Computed values

Formula & Space group & Case & Theory & Remark & Substitution energy [eV] \\
\hline
SnGeTe₂ & C2, #5 & Tl dopant on a Sn site (TlSn) (site 2 of 3), sublattice concentration 1/9 & LDA & doubtful & -0.18 \\
Ni3CuAl4 & Pmmm & Zn substituting for Al (next to 8 Ni), 1 in 16 & SevenNet-l3i5 (machine-learned potential) & - & 0.71 \\
1T-niobium disulphide & - & Pt dopant on a Nb site (PtNb), sublattice concentration 1/9 & HSE06+D3(BJ) & - & 2.85 \\
MgTi₂C & R3m, #160 & N dopant on a C site (NC), sublattice concentration 1/7 & r2SCAN & - & -1.99 \\
CdInAlSe₄ & I4̄, #82 & S dopant on a Se site (SSe), sublattice concentration 1/20 & GAM & doubtful: it includes the strain energy of another functional's geometry & -0.20 \\
CaPtIn₅ & P4/mmm, #123 & Ge dopant on an In site (GeIn) (11-fold site), sublattice concentration 1/20 & PBEsol & - & 0.37 \\
SrCuGa₂Al & I4̄m2, #119 & Ni dopant on a Cu site (NiCu), sublattice concentration 1/5 & HSE06 & doubtful: it includes the strain energy of another functional's geometry & -0.02 \\
Ga₄NPAs₂ & Pmm2, #25 & C dopant on a N site (CN), sublattice concentration 1/4 & SevenNet-l3i5 (machine-learned potential) & - & 0.92 \\
Hf2Ti3Rh & R-3m & Co substituting for Rh, 1 in 4 & vdW-DF2 & - & 0.87 \\
beta-aluminium titanate & Cmcm, #63 & Mn dopant on a Ti site (MnTi), sublattice concentration 1/6 & r²SCAN+rVV10 & - & 4.31 \\
Mg₆YAg₄ & P6̄m2, #187 & Au dopant on a Mg site (AuMg) (4-fold site), sublattice concentration 1/18 & HSE06 & - & -0.58 \\
Cu2CdSnS2Se2 & Fmm2 & Cl substituting for Se, 1 in 8 & HSE06 & doubtful: it includes the strain energy of another functional's geometry & 0.98 \\
In₄HgTe₃ & P2/c, #13 & As dopant on a Te site (AsTe) (site 2 of 3), sublattice concentration 1/12 & PBEsol & - & 0.54 \\
D022 vanadium trialuminide & - & Ta dopant on an Al site (Ta_{Al}) (site 2 of 2), sublattice concentration 1/27 & r2SCAN & - & 1.64 \\
MgCdZnSe₃ & Imm2, #44 & Ga dopant on a Zn site (GaZn), sublattice concentration 1/5 & MACE-MPA-0 (machine-learned potential) & - & 0.73 \\
cubic magnesium silicide & - & S dopant on a Si site (SSi), sublattice concentration 1/16 & MACE-MPA-0 (machine-learned potential) & - & -1.68 \\
Rb₂NaHgF₆ & Fm3̄m, #225 & In dopant on a Hg site (InHg), sublattice concentration 1/4 & LDA & doubtful: it includes the strain energy of another functional's geometry & -5.82 \\
SrAg4Zn & P3m1 & Y substituting for Sr, 1 in 9 & r²SCAN+SOC & - & 0.27 \\
Rb₂CrH₅ & P4/mmm, #123 & Cd dopant on a Cr site (CdCr), sublattice concentration 1/4 & vdW-DF2 & not the ground state & 1.82 \\
Nb2MoNi & P4/mmm & Ti substituting for Nb, 1 in 16 & HSE06 & doubtful: the result may have an error that comes from the set-up or the analysis & -0.74 \\
CdSb₂ & I4₁22, #98 & Te dopant on a Sb site (TeSb), sublattice concentration 1/16 & PET-OMat-S (machine-learned potential) & - & -0.09 \\
Ga₄N₃As & Cm, #8 & Pb dopant on a Ga site (PbGa) (next to 3 N), sublattice concentration 1/16 & OFR2 & doubtful: it includes the strain energy of another functional's geometry & 3.14 \\
GaAl₃B₂P₆ & C2, #5 & Si dopant on a P site (SiP) (next to 2 Al and 2 B), sublattice concentration 1/18 & HSE06 & doubtful: it includes the strain energy of another functional's geometry & 1.88 \\
Ga₄Al₃N₃P₄ & Cm, #8 & C dopant on a N site (CN) (next to 4 Al), sublattice concentration 1/9 & r2SCAN & - & 2.23 \\